Computed values

When a surface In atom (bonded to 3 As, and to Cl of the adsorbate; 0.3 Å below the adsorbate-free surface's top heavy atom) beside reacted Cl2 (split into Cl (on In) and Cl (on As)) on bare In0.5Ga0.5As(110) (coverage 0.69 per nm²) is calculated with r2SCAN+rVV10 (remark: the alloy is an ordered stand-in; other products may be lower), the min. In-As bond distance is 2.59 Å, the longest In–As bond length is 2.77 Å and the In–Cl bond length to the adsorbate is 2.38 Å.